Fe$_{6}$Co$_{5}$Ni, (10$\bar{1}$0) slab, about 10 Å thick ({211} on the underlying cubic axes); DFT-PBEsol; a: 3.960 Å; b-axis length: 9.715 Å; average nearest-neighbor distance ⟨d$_{NN}$⟩: 2.344 Å; geometric thickness (center to center of the outermost atoms): 8.993 Å
NdTeCl, (001) slab, about 8 Å thick, with S for the outermost Te; MS0; total magnetic moment per atom: 1.00 μB/atom
orthorhombic ZrIrGe in #62; mBEEF; enthalpy of formation: -1.00 eV per atom
rhombohedral HfTeHI in #160, ultrathin sheet, 3 layers; rVV10; cleavage energy E$_{cl}$: 0.53 J m⁻²
CaMgGa2 in P4/mmm, Al substituting for Ga, 1 in 16; DFT (r2SCAN); density of electronic states g(E) within roughly 0.4 eV on either side of the Fermi level: 0.300 states/eV per atom
orthorhombic Sr$_{2}$AuZn$_{3}$ in #69, gallium on the zinc site (Ga$_{\mathrm{Zn}}$) (site 2 of 2), 1 in 18; r2SCAN+D3(BJ)-ATM; density of electronic states g(E) within roughly 0.4 eV on either side of the Fermi level: 0.577 states/eV per atom
Sc2Pd3Sn2 in R3m, (11-20) surface, 11.3 Å film; DFT (r2SCAN); surface energy σ: 1.27 J m⁻²
CrSeBr, ultrathin sheet; DFT (r2SCAN); IP: 6.37 eV
Cs2InBiI6 in R-3; DFT (LDA) (remark: doubtful: it includes the strain energy of another functional's geometry); enthalpy of formation: -1.22 eV per atom
orthorhombic Ru$_{5}$Ir$_{6}$Co in #71; DFT (r2SCAN); volume: 13.7 A^3/atom
monoclinic La$_{2}$FeCoCGe$_{2}$ in #8, (010)-oriented surface, 4.0 Å film; DFT-PBEsol; total magnetic moment per atom: 0.11 μB/atom
Ge2Si3 in C2/c; DFT (LDA); calculated E$_{g}$: 0.45 eV